Relaxed structures from a DFT study of these cases:
- a 2-atom Fe cluster on bare wurtzite ZnO(10-10)
- a single Fe adatom on bare wurtzite ZnO(10-10)
- a 3-atom Fe cluster on bare wurtzite ZnO(10-10)
- a 4-atom Fe cluster on bare wurtzite ZnO(10-10)
- a 5-atom Fe cluster on bare wurtzite ZnO(10-10)
- a 6-atom Fe cluster on bare wurtzite ZnO(10-10)

They can include metastable forms and reference structures, such as a clean host or a free molecule. Learned potentials proposed many of the starting structures, and made any amorphous part.

A slab (FeO64Zn64, net moment 4 μB), relaxed in r2SCAN+rVV10 with the first 64 atoms held:
129
Lattice="12.9027 0 0 0 10.3924 0 0 0 27.8" pbc="T T F"
O 1.607 1.972 2
O 4.833 1.972 2
O 8.059 1.972 2
O 11.284 1.972 2
O 1.607 7.168 2
O 4.833 7.168 2
O 8.059 7.168 2
O 11.284 7.168 2
Zn 1.607 0.163 2.344
Zn 4.833 0.163 2.344
Zn 8.059 0.163 2.344
Zn 11.284 0.163 2.344
Zn 1.607 5.359 2.344
Zn 4.833 5.359 2.344
Zn 8.059 5.359 2.344
Zn 11.284 5.359 2.344
Zn 3.22 2.578 2.815
Zn 6.446 2.578 2.815
Zn 9.671 2.578 2.815
Zn 12.897 2.578 2.815
Zn 3.22 7.774 2.815
Zn 6.446 7.774 2.815
Zn 9.671 7.774 2.815
Zn 12.897 7.774 2.815
O 3.22 4.541 2.964
O 6.446 4.541 2.964
O 9.671 4.541 2.964
O 12.897 4.541 2.964
O 3.22 9.737 2.964
O 6.446 9.737 2.964
O 9.671 9.737 2.964
O 12.897 9.737 2.964
O 3.22 1.941 4.765
O 6.446 1.941 4.765
O 9.671 1.941 4.765
O 12.897 1.941 4.765
O 3.22 7.137 4.765
O 6.446 7.137 4.765
O 9.671 7.137 4.765
O 12.897 7.137 4.765
Zn 3.22 5.179 4.878
Zn 6.446 5.179 4.878
Zn 9.671 5.179 4.878
Zn 12.897 5.179 4.878
Zn 3.22 10.376 4.878
Zn 6.446 10.376 4.878
Zn 9.671 10.376 4.878
Zn 12.897 10.376 4.878
Zn 1.607 2.556 5.675
Zn 4.833 2.556 5.675
Zn 8.059 2.556 5.675
Zn 11.284 2.556 5.675
Zn 1.607 7.752 5.675
Zn 4.833 7.752 5.675
Zn 8.059 7.752 5.675
Zn 11.284 7.752 5.675
O 1.607 4.53 5.758
O 4.833 4.53 5.758
O 8.059 4.53 5.758
O 11.284 4.53 5.758
O 1.607 9.726 5.758
O 4.833 9.726 5.758
O 8.059 9.726 5.758
O 11.284 9.726 5.758
O 8.059 1.93 7.546
O 1.607 1.933 7.566
O 4.853 1.936 7.564
O 11.264 1.936 7.564
Zn 1.607 5.148 7.643
Zn 4.821 5.15 7.639
Zn 8.058 5.155 7.635
Zn 11.296 5.151 7.639
O 1.607 7.127 7.559
O 4.825 7.13 7.559
O 8.059 7.135 7.559
O 11.292 7.13 7.559
Zn 1.607 10.352 7.648
Zn 4.838 10.36 7.638
Zn 8.059 10.362 7.628
Zn 11.279 10.36 7.638
Zn 3.233 2.568 8.448
Zn 12.884 2.568 8.448
Zn 0 7.782 8.44
Zn 3.215 7.782 8.44
Zn 6.439 7.753 8.438
Zn 9.678 7.752 8.438
Zn 6.477 2.601 8.474
Zn 9.64 2.602 8.473
O 6.441 4.561 8.534
O 9.676 4.561 8.534
O 3.216 4.529 8.552
O 12.901 4.529 8.551
O 3.228 9.741 8.562
O 6.46 9.717 8.562
O 9.657 9.717 8.562
O 12.888 9.741 8.562
O 6.466 1.961 10.342
O 9.651 1.961 10.341
O 0.003 7.13 10.349
O 3.212 7.13 10.349
Zn 6.385 0.027 10.428
Zn 9.732 0.027 10.427
O 3.234 1.939 10.37
O 12.883 1.939 10.37
O 6.446 7.119 10.36
O 9.671 7.119 10.361
Zn 6.468 5.114 10.493
Zn 9.648 5.114 10.493
Zn 3.217 5.16 10.498
Zn 12.9 5.16 10.497
Zn 3.23 10.371 10.519
Zn 12.886 10.37 10.519
Zn 1.607 2.746 10.972
Zn 4.863 2.762 10.988
Zn 11.254 2.762 10.988
Zn 4.824 7.923 10.975
Zn 8.059 7.88 10.965
Zn 11.293 7.922 10.975
Zn 1.608 7.956 10.974
O 8.058 4.492 11.292
O 1.607 4.556 11.318
O 4.831 4.579 11.317
O 11.285 4.579 11.316
O 4.854 9.734 11.328
O 11.262 9.734 11.33
O 1.607 9.765 11.322
O 8.059 9.731 11.383
Zn 8.059 2.619 11.461
Fe 8.07 0.534 12.835

A slab (FeO64Zn64, net moment 4 μB), relaxed in r2SCAN+rVV10 with the first 64 atoms held:
129
Lattice="12.9027 0 0 0 10.3924 0 0 0 27.8" pbc="T T F"
O 1.607 1.972 2
O 4.833 1.972 2
O 8.059 1.972 2
O 11.284 1.972 2
O 1.607 7.168 2
O 4.833 7.168 2
O 8.059 7.168 2
O 11.284 7.168 2
Zn 1.607 0.163 2.344
Zn 4.833 0.163 2.344
Zn 8.059 0.163 2.344
Zn 11.284 0.163 2.344
Zn 1.607 5.359 2.344
Zn 4.833 5.359 2.344
Zn 8.059 5.359 2.344
Zn 11.284 5.359 2.344
Zn 3.22 2.578 2.815
Zn 6.446 2.578 2.815
Zn 9.671 2.578 2.815
Zn 12.897 2.578 2.815
Zn 3.22 7.774 2.815
Zn 6.446 7.774 2.815
Zn 9.671 7.774 2.815
Zn 12.897 7.774 2.815
O 3.22 4.541 2.964
O 6.446 4.541 2.964
O 9.671 4.541 2.964
O 12.897 4.541 2.964
O 3.22 9.737 2.964
O 6.446 9.737 2.964
O 9.671 9.737 2.964
O 12.897 9.737 2.964
O 3.22 1.941 4.765
O 6.446 1.941 4.765
O 9.671 1.941 4.765
O 12.897 1.941 4.765
O 3.22 7.137 4.765
O 6.446 7.137 4.765
O 9.671 7.137 4.765
O 12.897 7.137 4.765
Zn 3.22 5.179 4.878
Zn 6.446 5.179 4.878
Zn 9.671 5.179 4.878
Zn 12.897 5.179 4.878
Zn 3.22 10.376 4.878
Zn 6.446 10.376 4.878
Zn 9.671 10.376 4.878
Zn 12.897 10.376 4.878
Zn 1.607 2.556 5.675
Zn 4.833 2.556 5.675
Zn 8.059 2.556 5.675
Zn 11.284 2.556 5.675
Zn 1.607 7.752 5.675
Zn 4.833 7.752 5.675
Zn 8.059 7.752 5.675
Zn 11.284 7.752 5.675
O 1.607 4.53 5.758
O 4.833 4.53 5.758
O 8.059 4.53 5.758
O 11.284 4.53 5.758
O 1.607 9.726 5.758
O 4.833 9.726 5.758
O 8.059 9.726 5.758
O 11.284 9.726 5.758
O 1.637 7.126 7.538
O 11.268 7.135 7.547
O 1.617 1.937 7.56
O 4.83 1.921 7.562
O 8.063 1.924 7.564
O 11.269 1.938 7.559
Zn 1.621 5.16 7.637
Zn 4.83 5.169 7.641
Zn 8.062 5.165 7.642
Zn 11.272 5.167 7.636
O 4.809 7.148 7.586
O 8.072 7.145 7.582
Zn 1.647 10.362 7.61
Zn 11.235 10.363 7.607
Zn 4.828 10.334 7.656
Zn 8.068 10.338 7.661
Zn 6.445 2.576 8.44
Zn 12.895 2.611 8.394
Zn 0.013 7.75 8.405
O 12.891 9.724 8.432
Zn 3.228 2.582 8.456
Zn 9.663 2.585 8.46
O 6.445 4.539 8.545
O 12.896 4.548 8.521
Zn 3.185 7.767 8.522
Zn 6.44 7.775 8.453
Zn 9.694 7.778 8.49
O 3.224 4.541 8.566
O 9.67 4.545 8.567
O 3.206 9.736 8.596
O 6.448 9.735 8.572
O 9.687 9.744 8.615
Zn 12.86 0.034 10.213
O 0.03 7.122 10.242
O 12.882 1.972 10.311
O 3.207 1.91 10.369
O 6.446 1.937 10.361
O 9.686 1.919 10.378
O 6.446 7.148 10.38
O 3.153 7.178 10.445
O 9.733 7.189 10.421
Zn 3.215 5.196 10.51
Zn 6.446 5.174 10.493
Zn 9.681 5.21 10.51
Zn 12.9 5.183 10.462
Zn 3.188 10.333 10.53
Zn 6.448 10.362 10.527
Zn 9.725 10.347 10.571
Zn 1.603 2.76 10.968
Zn 4.822 2.75 10.967
Zn 8.065 2.758 10.967
Zn 11.279 2.791 10.972
Zn 4.816 7.936 11.011
Zn 8.072 7.95 10.992
Zn 11.401 7.852 11.141
O 1.599 4.567 11.312
O 4.83 4.563 11.303
O 8.066 4.572 11.3
O 11.295 4.594 11.321
O 4.814 9.759 11.333
O 8.082 9.766 11.341
Zn 1.537 7.692 11.406
O 1.476 9.838 11.351
O 11.421 9.78 11.417
Fe 0.191 9.341 12.628

A slab (FeO64Zn64, net moment 4 μB), relaxed in PBEsol with the first 64 atoms held:
129
Lattice="12.9027 0 0 0 10.3924 0 0 0 27.8" pbc="T T F"
O 1.607 1.972 2
O 4.833 1.972 2
O 8.059 1.972 2
O 11.284 1.972 2
O 1.607 7.168 2
O 4.833 7.168 2
O 8.059 7.168 2
O 11.284 7.168 2
Zn 1.607 0.163 2.344
Zn 4.833 0.163 2.344
Zn 8.059 0.163 2.344
Zn 11.284 0.163 2.344
Zn 1.607 5.359 2.344
Zn 4.833 5.359 2.344
Zn 8.059 5.359 2.344
Zn 11.284 5.359 2.344
Zn 3.22 2.578 2.815
Zn 6.446 2.578 2.815
Zn 9.671 2.578 2.815
Zn 12.897 2.578 2.815
Zn 3.22 7.774 2.815
Zn 6.446 7.774 2.815
Zn 9.671 7.774 2.815
Zn 12.897 7.774 2.815
O 3.22 4.541 2.964
O 6.446 4.541 2.964
O 9.671 4.541 2.964
O 12.897 4.541 2.964
O 3.22 9.737 2.964
O 6.446 9.737 2.964
O 9.671 9.737 2.964
O 12.897 9.737 2.964
O 3.22 1.941 4.765
O 6.446 1.941 4.765
O 9.671 1.941 4.765
O 12.897 1.941 4.765
O 3.22 7.137 4.765
O 6.446 7.137 4.765
O 9.671 7.137 4.765
O 12.897 7.137 4.765
Zn 3.22 5.179 4.878
Zn 6.446 5.179 4.878
Zn 9.671 5.179 4.878
Zn 12.897 5.179 4.878
Zn 3.22 10.376 4.878
Zn 6.446 10.376 4.878
Zn 9.671 10.376 4.878
Zn 12.897 10.376 4.878
Zn 1.607 2.556 5.675
Zn 4.833 2.556 5.675
Zn 8.059 2.556 5.675
Zn 11.284 2.556 5.675
Zn 1.607 7.752 5.675
Zn 4.833 7.752 5.675
Zn 8.059 7.752 5.675
Zn 11.284 7.752 5.675
O 1.607 4.53 5.758
O 4.833 4.53 5.758
O 8.059 4.53 5.758
O 11.284 4.53 5.758
O 1.607 9.726 5.758
O 4.833 9.726 5.758
O 8.059 9.726 5.758
O 11.284 9.726 5.758
O 1.607 1.931 7.57
O 4.85 1.935 7.567
O 8.058 1.931 7.551
O 11.267 1.935 7.566
Zn 1.607 5.146 7.647
Zn 4.822 5.149 7.643
Zn 11.295 5.149 7.643
Zn 8.058 5.155 7.639
O 1.607 7.127 7.563
O 4.825 7.13 7.563
O 8.058 7.136 7.566
O 11.292 7.13 7.563
Zn 4.836 10.359 7.642
Zn 8.059 10.362 7.634
Zn 11.281 10.359 7.642
Zn 1.607 10.35 7.652
Zn -0.001 7.782 8.449
Zn 3.215 7.782 8.449
Zn 6.438 7.754 8.447
Zn 9.679 7.754 8.447
Zn 3.232 2.568 8.456
Zn 6.474 2.6 8.479
Zn 9.643 2.601 8.478
Zn 12.885 2.568 8.456
O 6.442 4.561 8.548
O 9.675 4.561 8.548
O 3.217 4.531 8.564
O 12.9 4.531 8.564
O 3.228 9.741 8.576
O 6.459 9.721 8.577
O 9.659 9.72 8.577
O 12.889 9.741 8.576
Zn 6.37 0.029 10.445
Zn 9.748 0.029 10.444
O 3.23 1.936 10.381
O 12.886 1.935 10.382
O 6.46 1.961 10.354
O 9.658 1.962 10.352
O 0.004 7.127 10.363
O 3.21 7.127 10.363
O 6.438 7.114 10.375
O 9.679 7.114 10.375
Zn 6.465 5.11 10.511
Zn 9.652 5.109 10.511
Zn 3.216 5.16 10.515
Zn 12.901 5.159 10.516
Zn 3.227 10.369 10.538
Zn 12.89 10.369 10.539
Zn 1.607 2.762 10.968
Zn 4.855 2.777 10.982
Zn 11.262 2.777 10.983
Zn 4.82 7.938 10.975
Zn 8.058 7.87 10.956
Zn 11.297 7.938 10.975
Zn 1.607 7.97 10.97
O 8.058 4.505 11.323
O 1.607 4.565 11.349
O 4.829 4.587 11.348
O 11.287 4.586 11.348
O 4.848 9.742 11.366
O 8.058 9.721 11.399
O 11.268 9.741 11.367
O 1.607 9.77 11.358
Zn 8.059 2.631 11.451
Fe 8.069 0.541 12.788

A slab (FeO64Zn64, net moment 4 μB), relaxed in rev-vdW-DF2 with the first 64 atoms held:
129
Lattice="12.9027 0 0 0 10.3924 0 0 0 27.8" pbc="T T F"
O 1.607 1.972 2
O 4.833 1.972 2
O 8.059 1.972 2
O 11.284 1.972 2
O 1.607 7.168 2
O 4.833 7.168 2
O 8.059 7.168 2
O 11.284 7.168 2
Zn 1.607 0.163 2.344
Zn 4.833 0.163 2.344
Zn 8.059 0.163 2.344
Zn 11.284 0.163 2.344
Zn 1.607 5.359 2.344
Zn 4.833 5.359 2.344
Zn 8.059 5.359 2.344
Zn 11.284 5.359 2.344
Zn 3.22 2.578 2.815
Zn 6.446 2.578 2.815
Zn 9.671 2.578 2.815
Zn 12.897 2.578 2.815
Zn 3.22 7.774 2.815
Zn 6.446 7.774 2.815
Zn 9.671 7.774 2.815
Zn 12.897 7.774 2.815
O 3.22 4.541 2.964
O 6.446 4.541 2.964
O 9.671 4.541 2.964
O 12.897 4.541 2.964
O 3.22 9.737 2.964
O 6.446 9.737 2.964
O 9.671 9.737 2.964
O 12.897 9.737 2.964
O 3.22 1.941 4.765
O 6.446 1.941 4.765
O 9.671 1.941 4.765
O 12.897 1.941 4.765
O 3.22 7.137 4.765
O 6.446 7.137 4.765
O 9.671 7.137 4.765
O 12.897 7.137 4.765
Zn 3.22 5.179 4.878
Zn 6.446 5.179 4.878
Zn 9.671 5.179 4.878
Zn 12.897 5.179 4.878
Zn 3.22 10.376 4.878
Zn 6.446 10.376 4.878
Zn 9.671 10.376 4.878
Zn 12.897 10.376 4.878
Zn 1.607 2.556 5.675
Zn 4.833 2.556 5.675
Zn 8.059 2.556 5.675
Zn 11.284 2.556 5.675
Zn 1.607 7.752 5.675
Zn 4.833 7.752 5.675
Zn 8.059 7.752 5.675
Zn 11.284 7.752 5.675
O 1.607 4.53 5.758
O 4.833 4.53 5.758
O 8.059 4.53 5.758
O 11.284 4.53 5.758
O 1.607 9.726 5.758
O 4.833 9.726 5.758
O 8.059 9.726 5.758
O 11.284 9.726 5.758
O 1.607 1.933 7.592
O 4.851 1.938 7.591
O 8.058 1.934 7.575
O 11.265 1.938 7.591
O 1.607 7.129 7.585
O 4.825 7.131 7.585
O 8.059 7.136 7.585
O 11.292 7.131 7.585
Zn 1.607 5.138 7.671
Zn 4.822 5.139 7.667
Zn 8.058 5.144 7.662
Zn 11.294 5.139 7.667
Zn 1.607 10.341 7.678
Zn 4.833 10.351 7.665
Zn 8.059 10.354 7.655
Zn 11.284 10.351 7.665
Zn 3.231 2.556 8.515
Zn 6.474 2.585 8.543
Zn 9.643 2.586 8.542
Zn 12.885 2.556 8.516
Zn 6.439 7.739 8.503
Zn 9.678 7.739 8.503
Zn -0.001 7.769 8.507
Zn 3.216 7.769 8.507
O 3.217 4.532 8.622
O 12.9 4.532 8.623
O 6.442 4.56 8.607
O 9.675 4.561 8.607
O 3.228 9.742 8.637
O 6.458 9.719 8.627
O 9.659 9.719 8.627
O 12.889 9.742 8.637
O 6.47 1.956 10.437
O 9.647 1.957 10.436
O 0.002 7.125 10.438
O 3.212 7.126 10.438
O 6.442 7.117 10.448
O 9.675 7.117 10.448
Zn 6.376 0.011 10.51
Zn 9.742 0.011 10.509
O 3.232 1.934 10.458
O 12.884 1.934 10.459
Zn 3.217 5.146 10.591
Zn 6.465 5.101 10.585
Zn 9.652 5.1 10.585
Zn 12.899 5.146 10.592
Zn 3.228 10.356 10.618
Zn 12.889 10.356 10.619
Zn 1.607 2.738 11.116
Zn 4.862 2.75 11.129
Zn 11.254 2.749 11.13
Zn 1.607 7.941 11.119
Zn 4.822 7.915 11.121
Zn 8.059 7.853 11.108
Zn 11.296 7.914 11.121
O 8.058 4.513 11.441
O 1.607 4.561 11.464
O 4.831 4.579 11.462
O 11.286 4.579 11.462
O 4.857 9.74 11.476
O 8.059 9.727 11.519
O 11.26 9.739 11.477
O 1.607 9.762 11.475
Zn 8.059 2.624 11.585
Fe 8.068 0.517 12.969

A slab (Fe2O64Zn64, net moment 6.3 μB), relaxed in r2SCAN+rVV10 with the first 64 atoms held:
130
Lattice="12.9027 0 0 0 10.3924 0 0 0 27.8" pbc="T T F"
O 1.607 1.972 2
O 4.833 1.972 2
O 8.059 1.972 2
O 11.284 1.972 2
O 1.607 7.168 2
O 4.833 7.168 2
O 8.059 7.168 2
O 11.284 7.168 2
Zn 1.607 0.163 2.344
Zn 4.833 0.163 2.344
Zn 8.059 0.163 2.344
Zn 11.284 0.163 2.344
Zn 1.607 5.359 2.344
Zn 4.833 5.359 2.344
Zn 8.059 5.359 2.344
Zn 11.284 5.359 2.344
Zn 3.22 2.578 2.815
Zn 6.446 2.578 2.815
Zn 9.671 2.578 2.815
Zn 12.897 2.578 2.815
Zn 3.22 7.774 2.815
Zn 6.446 7.774 2.815
Zn 9.671 7.774 2.815
Zn 12.897 7.774 2.815
O 3.22 4.541 2.964
O 6.446 4.541 2.964
O 9.671 4.541 2.964
O 12.897 4.541 2.964
O 3.22 9.737 2.964
O 6.446 9.737 2.964
O 9.671 9.737 2.964
O 12.897 9.737 2.964
O 3.22 1.941 4.765
O 6.446 1.941 4.765
O 9.671 1.941 4.765
O 12.897 1.941 4.765
O 3.22 7.137 4.765
O 6.446 7.137 4.765
O 9.671 7.137 4.765
O 12.897 7.137 4.765
Zn 3.22 5.179 4.878
Zn 6.446 5.179 4.878
Zn 9.671 5.179 4.878
Zn 12.897 5.179 4.878
Zn 3.22 10.376 4.878
Zn 6.446 10.376 4.878
Zn 9.671 10.376 4.878
Zn 12.897 10.376 4.878
Zn 1.607 2.556 5.675
Zn 4.833 2.556 5.675
Zn 8.059 2.556 5.675
Zn 11.284 2.556 5.675
Zn 1.607 7.752 5.675
Zn 4.833 7.752 5.675
Zn 8.059 7.752 5.675
Zn 11.284 7.752 5.675
O 1.607 4.53 5.758
O 4.833 4.53 5.758
O 8.059 4.53 5.758
O 11.284 4.53 5.758
O 1.607 9.726 5.758
O 4.833 9.726 5.758
O 8.059 9.726 5.758
O 11.284 9.726 5.758
O 4.81 7.147 7.55
O 1.617 1.934 7.587
O 4.8 1.931 7.564
O 8.091 1.932 7.564
O 11.272 1.937 7.588
Zn 4.771 5.185 7.587
Zn 8.119 5.19 7.588
O 1.626 7.132 7.582
O 11.272 7.132 7.578
O 8.081 7.152 7.551
Zn 4.781 10.359 7.607
Zn 8.11 10.36 7.607
Zn 1.616 5.152 7.653
Zn 11.275 5.152 7.652
Zn 1.613 10.342 7.658
Zn 11.281 10.346 7.657
O 6.448 4.457 8.333
Zn 6.445 2.502 8.392
Zn 12.897 2.591 8.446
Zn 12.9 7.758 8.45
Zn 6.443 7.852 8.353
Zn 3.217 2.575 8.492
Zn 9.671 2.579 8.493
Zn 3.232 7.801 8.482
Zn 9.667 7.809 8.467
O 6.446 9.81 8.507
O 3.242 4.545 8.628
O 9.647 4.548 8.628
O 12.896 4.553 8.581
O 12.897 9.726 8.581
O 3.237 9.765 8.641
O 9.656 9.771 8.642
Zn 6.409 5.159 10.068
O 6.441 7.101 10.136
Zn 6.441 0.076 10.329
O 6.444 2.048 10.393
O 12.892 1.954 10.377
O 12.896 7.142 10.398
O 3.223 7.184 10.395
O 9.678 7.187 10.377
O 3.307 1.957 10.453
O 9.57 1.977 10.459
Zn 3.217 5.225 10.542
Zn 9.664 5.232 10.538
Zn 12.892 5.165 10.538
Zn 12.898 10.381 10.515
Zn 3.318 10.355 10.589
Zn 9.578 10.375 10.586
Zn 1.622 2.728 10.991
Zn 11.264 2.735 10.993
Zn 4.842 2.914 11.042
Zn 8.032 2.935 11.045
Zn 1.594 7.999 10.992
Zn 11.298 8.008 10.987
Zn 8.047 7.725 11.205
O 1.63 4.549 11.339
O 11.248 4.556 11.342
Zn 4.848 7.69 11.263
O 1.645 9.813 11.342
O 11.245 9.821 11.342
O 4.981 4.767 11.409
O 7.892 4.791 11.417
O 4.988 9.705 11.463
O 7.907 9.719 11.457
Fe 6.501 6.122 12.375
Fe 6.453 8.967 12.587

A slab (Fe2O64Zn64, net moment 6 μB), relaxed in r2SCAN+rVV10 with the first 64 atoms held:
130
Lattice="12.9027 0 0 0 10.3924 0 0 0 27.8" pbc="T T F"
O 1.607 1.972 2
O 4.833 1.972 2
O 8.059 1.972 2
O 11.284 1.972 2
O 1.607 7.168 2
O 4.833 7.168 2
O 8.059 7.168 2
O 11.284 7.168 2
Zn 1.607 0.163 2.344
Zn 4.833 0.163 2.344
Zn 8.059 0.163 2.344
Zn 11.284 0.163 2.344
Zn 1.607 5.359 2.344
Zn 4.833 5.359 2.344
Zn 8.059 5.359 2.344
Zn 11.284 5.359 2.344
Zn 3.22 2.578 2.815
Zn 6.446 2.578 2.815
Zn 9.671 2.578 2.815
Zn 12.897 2.578 2.815
Zn 3.22 7.774 2.815
Zn 6.446 7.774 2.815
Zn 9.671 7.774 2.815
Zn 12.897 7.774 2.815
O 3.22 4.541 2.964
O 6.446 4.541 2.964
O 9.671 4.541 2.964
O 12.897 4.541 2.964
O 3.22 9.737 2.964
O 6.446 9.737 2.964
O 9.671 9.737 2.964
O 12.897 9.737 2.964
O 3.22 1.941 4.765
O 6.446 1.941 4.765
O 9.671 1.941 4.765
O 12.897 1.941 4.765
O 3.22 7.137 4.765
O 6.446 7.137 4.765
O 9.671 7.137 4.765
O 12.897 7.137 4.765
Zn 3.22 5.179 4.878
Zn 6.446 5.179 4.878
Zn 9.671 5.179 4.878
Zn 12.897 5.179 4.878
Zn 3.22 10.376 4.878
Zn 6.446 10.376 4.878
Zn 9.671 10.376 4.878
Zn 12.897 10.376 4.878
Zn 1.607 2.556 5.675
Zn 4.833 2.556 5.675
Zn 8.059 2.556 5.675
Zn 11.284 2.556 5.675
Zn 1.607 7.752 5.675
Zn 4.833 7.752 5.675
Zn 8.059 7.752 5.675
Zn 11.284 7.752 5.675
O 1.607 4.53 5.758
O 4.833 4.53 5.758
O 8.059 4.53 5.758
O 11.284 4.53 5.758
O 1.607 9.726 5.758
O 4.833 9.726 5.758
O 8.059 9.726 5.758
O 11.284 9.726 5.758
O 1.605 7.127 7.543
O 11.288 7.127 7.543
O 1.621 1.939 7.558
O 4.838 1.931 7.56
O 8.054 1.932 7.56
O 11.27 1.938 7.558
Zn 1.609 5.17 7.624
Zn 4.829 5.167 7.643
Zn 8.062 5.167 7.643
Zn 11.283 5.171 7.624
O 4.811 7.135 7.576
O 8.081 7.135 7.577
Zn 4.839 10.339 7.642
Zn 8.053 10.339 7.642
Zn 1.627 10.35 7.631
Zn 11.264 10.35 7.631
Zn 12.897 2.509 8.437
Zn 3.231 2.564 8.445
Zn 6.446 2.59 8.436
Zn 9.661 2.565 8.445
Zn 12.897 7.84 8.435
O 12.897 4.479 8.534
Zn 3.176 7.779 8.5
Zn 6.446 7.755 8.452
Zn 9.716 7.778 8.5
O 3.227 9.742 8.544
O 6.446 9.719 8.548
O 9.664 9.741 8.544
O 12.897 9.796 8.513
O 3.204 4.529 8.571
O 9.687 4.529 8.571
O 6.446 4.55 8.569
O 12.899 7.161 10.23
O 6.445 1.928 10.342
Zn 12.897 5.246 10.318
O 3.217 1.914 10.366
O 9.675 1.912 10.365
O 12.897 1.908 10.38
O 6.447 7.132 10.384
O 3.18 7.152 10.389
O 9.712 7.152 10.39
Zn 3.278 5.22 10.456
Zn 6.446 5.17 10.53
Zn 9.611 5.219 10.456
Zn 12.897 10.249 10.492
Zn 3.186 10.295 10.505
Zn 6.445 10.347 10.488
Zn 9.707 10.294 10.505
Zn 1.61 2.679 10.975
Zn 4.837 2.726 10.973
Zn 8.055 2.722 10.972
Zn 11.282 2.679 10.976
Zn 4.807 7.953 10.977
Zn 8.085 7.956 10.977
O 4.821 4.536 11.338
O 8.069 4.532 11.338
O 1.6 9.671 11.298
O 11.292 9.668 11.298
O 4.833 9.769 11.313
O 8.058 9.771 11.313
O 1.614 4.536 11.361
O 11.276 4.536 11.36
Zn 1.512 7.784 11.421
Zn 11.382 7.781 11.42
Fe 1.079 5.656 12.812
Fe 11.807 5.654 12.814

A slab (Fe2O64Zn64, net moment 6 μB), relaxed in r2SCAN+rVV10 with the first 64 atoms held:
130
Lattice="12.9027 0 0 0 10.3924 0 0 0 27.8" pbc="T T F"
O 1.607 1.972 2
O 4.833 1.972 2
O 8.059 1.972 2
O 11.284 1.972 2
O 1.607 7.168 2
O 4.833 7.168 2
O 8.059 7.168 2
O 11.284 7.168 2
Zn 1.607 0.163 2.344
Zn 4.833 0.163 2.344
Zn 8.059 0.163 2.344
Zn 11.284 0.163 2.344
Zn 1.607 5.359 2.344
Zn 4.833 5.359 2.344
Zn 8.059 5.359 2.344
Zn 11.284 5.359 2.344
Zn 3.22 2.578 2.815
Zn 6.446 2.578 2.815
Zn 9.671 2.578 2.815
Zn 12.897 2.578 2.815
Zn 3.22 7.774 2.815
Zn 6.446 7.774 2.815
Zn 9.671 7.774 2.815
Zn 12.897 7.774 2.815
O 3.22 4.541 2.964
O 6.446 4.541 2.964
O 9.671 4.541 2.964
O 12.897 4.541 2.964
O 3.22 9.737 2.964
O 6.446 9.737 2.964
O 9.671 9.737 2.964
O 12.897 9.737 2.964
O 3.22 1.941 4.765
O 6.446 1.941 4.765
O 9.671 1.941 4.765
O 12.897 1.941 4.765
O 3.22 7.137 4.765
O 6.446 7.137 4.765
O 9.671 7.137 4.765
O 12.897 7.137 4.765
Zn 3.22 5.179 4.878
Zn 6.446 5.179 4.878
Zn 9.671 5.179 4.878
Zn 12.897 5.179 4.878
Zn 3.22 10.376 4.878
Zn 6.446 10.376 4.878
Zn 9.671 10.376 4.878
Zn 12.897 10.376 4.878
Zn 1.607 2.556 5.675
Zn 4.833 2.556 5.675
Zn 8.059 2.556 5.675
Zn 11.284 2.556 5.675
Zn 1.607 7.752 5.675
Zn 4.833 7.752 5.675
Zn 8.059 7.752 5.675
Zn 11.284 7.752 5.675
O 1.607 4.53 5.758
O 4.833 4.53 5.758
O 8.059 4.53 5.758
O 11.284 4.53 5.758
O 1.607 9.726 5.758
O 4.833 9.726 5.758
O 8.059 9.726 5.758
O 11.284 9.726 5.758
O 4.813 7.127 7.536
O 8.079 7.127 7.536
O 1.611 1.919 7.564
O 4.819 1.941 7.558
O 8.073 1.941 7.559
O 11.281 1.919 7.564
Zn 1.615 5.165 7.644
Zn 4.823 5.163 7.638
Zn 8.069 5.163 7.638
Zn 11.277 5.165 7.644
O 1.628 7.143 7.583
O 11.263 7.143 7.583
Zn 4.785 10.365 7.606
Zn 8.106 10.365 7.606
Zn 1.614 10.331 7.66
Zn 11.277 10.331 7.66
Zn 6.446 2.601 8.396
Zn 12.897 2.576 8.437
Zn 6.446 7.767 8.406
O 6.446 9.739 8.415
Zn 3.212 2.577 8.459
Zn 9.68 2.577 8.459
O 6.446 4.539 8.527
O 12.897 4.537 8.544
Zn 3.257 7.77 8.505
Zn 9.634 7.77 8.505
Zn 12.897 7.763 8.45
O 3.221 4.537 8.572
O 9.67 4.537 8.573
O 3.236 9.738 8.602
O 9.656 9.738 8.602
O 12.897 9.725 8.57
O 6.446 7.16 10.221
Zn 6.446 10.386 10.217
O 6.446 1.945 10.31
O 3.248 1.896 10.374
O 9.643 1.897 10.375
O 12.897 1.928 10.355
Zn 6.446 5.226 10.445
O 12.897 7.132 10.379
O 3.271 7.173 10.419
O 9.621 7.173 10.419
Zn 3.232 5.196 10.518
Zn 9.66 5.197 10.518
Zn 12.897 5.157 10.498
Zn 12.897 10.352 10.52
Zn 3.285 10.312 10.554
Zn 9.606 10.313 10.554
Zn 4.842 2.779 10.948
Zn 8.049 2.779 10.949
Zn 1.624 2.731 10.956
Zn 11.268 2.731 10.958
Zn 1.618 7.94 10.991
Zn 11.274 7.941 10.991
O 1.617 4.544 11.298
O 11.275 4.544 11.299
O 4.859 4.578 11.328
O 8.032 4.578 11.329
O 1.632 9.759 11.33
O 11.26 9.76 11.33
Zn 4.888 7.701 11.369
Zn 8.004 7.702 11.369
O 4.975 9.759 11.373
O 7.916 9.759 11.373
Fe 6.445 9.269 12.635
Fe 6.446 7.135 13.264
